Calculated properties

Calculations on the gas-phase ion-pair formation e⁻ + La(OH)(OiPr)2 → La(OH)(OiPr)⁺ + OiPr⁻ + e⁻ with r2SCAN-D4//ωB97X-D3(BJ) (remark: not checked against measurements) yield a thermodynamic threshold energy at 0 K of 7.59 eV.
Calculations on the gas-phase dissociative electron attachment e⁻ + Ta(OMe)3 → Ta(OMe)2 + OCH3⁻ with CCSD(T)//ωB97X-D3(BJ) (remark: not checked against measurements; a ground state's spin is unsure) yield a thermodynamic threshold energy at 0 K of 3.32 eV.
With CCSD(T)//ωB97X-D3(BJ), we obtain for the gas-phase dissociative electron attachment e⁻ + C2F5CH2OH → CF3CF2CH2O + H⁻ (parent molecule: 2,2,3,3,3-pentafluoro-1-propanol) (remark: not checked against measurements) a thermodynamic threshold energy at 0 K of 3.84 eV.
With B2GP-PLYP-D3(BJ)//ωB97X-D3(BJ), we obtain for the gas-phase dissociative ionization of Pt(CO)2(py) forming pyridine⁺ and neutral Pt(CO)2 plus 2 e⁻ (py: pyridine) (remark: not checked against measurements) a thermodynamic threshold energy at 0 K of 9.85 eV.
Calculations on the gas-phase dissociative ionization e⁻ + TiPh(OMe)3 → TiPh(OMe)2⁺ (rearranged) + OCH3 + 2 e⁻ with r2SCAN-D4//ωB97X-D3(BJ) (remark: not checked against measurements) yield a thermodynamic threshold energy at 0 K of 10.39 eV.
With CCSD(T)//ωB97X-D3(BJ), we obtain for the gas-phase dissociative electron attachment e⁻ + Si(OH)2(OEt)2 → Si(OH)2(OEt)⁻ + OEt (remark: not checked against measurements; a structure keeps a stray imaginary mode) a thermodynamic threshold energy at 0 K of 4.00 eV.
With ωB97M-V//ωB97X-D3(BJ), we obtain for the gas-phase dissociative ionization e⁻ + Si(NMe2)3(OMe) → Si(NMe2)2(OMe) + NMe2⁺ (rearranged) + 2 e⁻ (remark: not checked against measurements) a thermodynamic threshold energy at 0 K of 10.13 eV.
Calculations on the Sc(NCO)2⁺ + NCO⁻ channel in the electron-impact ion-pair dissociation of gas-phase Sc(NCO)3 with CCSD(T)//ωB97X-D3(BJ) (remark: not checked against measurements) yield a thermodynamic threshold energy at 0 K of 8.64 eV.
Calculations on the gas-phase dissociative electron attachment e⁻ + Nb(O)H(OiPr)2 → NbO(OiPr)2 + H⁻ with B2GP-PLYP-D3(BJ)//ωB97X-D3(BJ) (remark: not checked against measurements) yield a thermodynamic threshold energy at 0 K of 2.63 eV.
With CCSD(T)//ωB97X-D3(BJ), we obtain for the gas-phase dissociative ionization e⁻ + SiI(NMe2) → SiI + NMe2⁺ (rearranged) + 2 e⁻ (remark: not checked against measurements) a thermodynamic threshold energy at 0 K of 9.67 eV.
With r2SCAN-D4//ωB97X-D3(BJ), we obtain for the gas-phase ion-pair formation e⁻ + ScH(tBu)2 → Sc(tBu)2⁺ (rearranged) + H⁻ + e⁻ (remark: not checked against measurements) a thermodynamic threshold energy at 0 K of 7.22 eV.
Calculations on the gas-phase dissociative ionization e⁻ + La(NEtMe)2(OH) → La(NEtMe)2⁺ (rearranged) + OH + 2 e⁻ with ωB97M-V//ωB97X-D3(BJ) (remark: not checked against measurements) yield a thermodynamic threshold energy at 0 K of 9.70 eV.
With CCSD(T)//ωB97X-D3(BJ), we obtain for the gas-phase dissociative ionization e⁻ + Nb(NtBu)(OH) → Nb(NtBu)⁺ + OH + 2 e⁻ (remark: not checked against measurements; a ground state's spin is unsure) a thermodynamic threshold energy at 0 K of 11.36 eV.
With CCSD(T)//ωB97X-D3(BJ), we obtain for the gas-phase dissociative electron attachment e⁻ + ZnEt2(NH3) → ZnEt(NH3) + C2H5⁻ (remark: not checked against measurements) a thermodynamic threshold energy at 0 K of 3.22 eV.
With ωB97M-V//ωB97X-D3(BJ), we obtain for the gas-phase ion-pair formation e⁻ + NbCl5(thf) → NbCl4(thf)⁺ + Cl⁻ + e⁻ (thf: tetrahydrofuran) (remark: not checked against measurements) a thermodynamic threshold energy at 0 K of 6.42 eV.
Calculations on the gas-phase dissociative ionization e⁻ + PH2(hmds) → PH(hmds) + H⁺ + 2 e⁻ (hmds: bis(trimethylsilyl)amido) with PBE0-D3(BJ)//ωB97X-D3(BJ) (remark: not checked against measurements) yield a thermodynamic threshold energy at 0 K of 16.67 eV.
Calculations on the gas-phase dissociative electron attachment e⁻ + La(NMe2)2(OH) → La(NMe2)2 + OH⁻ with r2SCAN-D4//ωB97X-D3(BJ) (remark: not checked against measurements) yield a thermodynamic threshold energy at 0 K of 3.40 eV.
Calculations on the gas-phase dissociative ionization e⁻ + NiF(iPr-amd) → NiF⁺ + iPr-amd + 2 e⁻ (iPr-amd: N,N'-diisopropylacetamidinato) with ωB97M-V//ωB97X-D3(BJ) (remark: not checked against measurements) yield a thermodynamic threshold energy at 0 K of 13.07 eV.
With r2SCAN-D4//ωB97X-D3(BJ), we obtain for the gas-phase dissociative electron attachment e⁻ + Pt(OH)(Me-amd) → Pt(Me-amd) + OH⁻ (Me-amd: N,N'-dimethylacetamidinato) (remark: not checked against measurements) a thermodynamic threshold energy at 0 K of 2.74 eV.
With CCSD(T)//ωB97X-D3(BJ), we obtain for the gas-phase dissociative ionization e⁻ + TaCl4(NHMe) → TaCl4 + NHMe⁺ (rearranged) + 2 e⁻ (remark: not checked against measurements) a thermodynamic threshold energy at 0 K of 9.49 eV.
Calculations on the gas-phase dissociative electron attachment e⁻ + Te(NH2)(OtBu) → Te(OtBu)⁻ + NH2 with B2GP-PLYP-D3(BJ)//ωB97X-D3(BJ) (remark: not checked against measurements) yield a thermodynamic threshold energy at 0 K of 0.58 eV.
With ωB97M-V//ωB97X-D3(BJ), we obtain for the gas-phase dissociative ionization e⁻ + VHEt3 → VEt3⁺ (rearranged) + H + 2 e⁻ (remark: not checked against measurements) a thermodynamic threshold energy at 0 K of 8.46 eV.
Calculations on the gas-phase ion-pair formation e⁻ + SbMe2(NHtBu) → SbMe(NHtBu)⁺ + CH3⁻ + e⁻ with CCSD(T)//ωB97X-D3(BJ) (remark: not checked against measurements) yield a thermodynamic threshold energy at 0 K of 8.69 eV.
Calculations on the gas-phase reaction e + WF5(NiPr2) → WF5 + NiPr2⁺ + 2e with rearrangement of the cation with ωB97M-V//ωB97X-D3(BJ) (remark: not checked against measurements) yield a thermodynamic threshold energy at 0 K of 7.50 eV.